First-principles data

triclinic C8H9FN2O3 [P-1] / r2SCAN+D4 (remark: doubtful) / electron effective mass: 4.08 electron masses
tetragonal CSe2 [P42/mnm], external pressure of 3 GPa / r2SCAN+D4 / electron effective mass: 0.65 electron masses
C8H4N2S2 [P21/c], at 4.5 GPa / r2SCAN+D3(BJ) / electron effective mass: 3.49 electron masses
cubic Mg2RuH6 [Fm-3m] / WC / electron effective mass: 0.71 electron masses
monoclinic Ag4SiGeS6 [Cm], external pressure of 6 GPa / r2SCAN meta-GGA (remark: doubtful) / electron effective mass: 0.30 electron masses
tetragonal AlO [P41212] / DFT-LDA / electron effective mass: 1.06 electron masses
trigonal W2MoSe4Te2 [P3m1], +0.75% (0001) biaxial strain / DFT-LDA (remark: doubtful) / electron effective mass: 0.52 electron masses
monoclinic Ca2Ti2SnO8 [C2/m], -3% strain applied along the [001] axis / HSE06 hybrid DFT (remark: doubtful) / electron effective mass: 2.08 electron masses
rhombohedral In4GaN5 [R-3m] / DFT (PBEsol) (remark: doubtful: the gap is so narrow that the bands may be inverted) / electron effective mass: 0.08 electron masses
tetragonal Sr4ZnCdSi4O2S12 [P-4], +3% uniaxial deformation along [100], cell otherwise fixed / r2SCAN+D3(BJ)-ATM / electron effective mass: 0.39 electron masses
PbIn2O4 [Fd-3m] / BEEF-vdW / electron effective mass: 6.54 electron masses
LiZnCdGaSe4 [I-4], +0.75% biaxial strain in the (110) plane / HSE06 hybrid DFT / electron effective mass: 0.17 electron masses
triclinic C4H16B5NO11 [P1] / HSE12 / electron effective mass: 0.72 electron masses
monoclinic SnPb5S3Te3 [Cm] / DFT (PBEsol) (remark: doubtful: the gap is so narrow that the bands may be inverted) / electron effective mass: 0.35 electron masses
rhombohedral YAgSe2 [R-3m], using the ScAgSe2 cell parameters / WC / electron effective mass: 0.67 electron masses
tetragonal NaAlSe2 [I-42d], +1.6% strain applied along the [110] axis / DFT (PBEsol) / electron effective mass: 0.21 electron masses
Hf2ZrGeO8 [Cmmm] / r2SCAN+rVV10 / electron effective mass: 0.73 electron masses
Li4SnS4 [I-42m] / WC / electron effective mass: 0.51 electron masses
trigonal SnPb3STe3 [P3m1] / TM (remark: doubtful: the cell isn't fully relaxed) / electron effective mass: 0.33 electron masses
triclinic C20Br14N4 [P-1], external pressure of 3 GPa / r2SCAN+D3(BJ)-ATM / electron effective mass: 1.53 electron masses
TeF6 [Im-3m], at 6 GPa / vdW-DF / electron effective mass: 0.64 electron masses
Pb3SnSe2Te2 [P4mm] / r2SCAN meta-GGA / electron effective mass: 0.32 electron masses
rhombohedral Al7As4Sb3 [R3], +0.8% strain applied along the [0001] axis / r2SCAN meta-GGA / electron effective mass: 0.33 electron masses
monoclinic C12H12S4 [P21/c], external pressure of 4 GPa / r2SCAN+D4 / electron effective mass: 5.63 electron masses
monoclinic C6H10S2 [P21/c], +0.75% (001) biaxial strain / HISS / electron effective mass: 0.83 electron masses
monoclinic Rb2LaBiTe4 [P2/m], external pressure of 1 GPa / HSE06 hybrid DFT (remark: doubtful) / electron effective mass: 0.26 electron masses
CaIrO3-type MgSiO3, +2.4% strain applied along the [100] axis / DFT (PBEsol) / electron effective mass: 0.37 electron masses
monoclinic Y2TaNbN4O2 [Pm] / DFT-LDA (remark: doubtful) / electron effective mass: 1.13 electron masses
C6H6N2O2Te [P-1], at 2 GPa / rVV10 (remark: doubtful) / electron effective mass: 2.43 electron masses
rhombohedral ZrSHCl [R3m] / rev-vdW-DF2 / electron effective mass: 0.94 electron masses
wurtzite GaP [P63mc] / r2SCAN meta-GGA (remark: doubtful) / electron effective mass: 0.19 electron masses; vs measured: GaP (zincblende, F-43m): electron mass = 0.34 m_e
Cs2NaScCl6 double perovskite [Fm-3m], +1% (001) biaxial strain / HSE06 hybrid DFT (remark: doubtful) / electron effective mass: 2.70 electron masses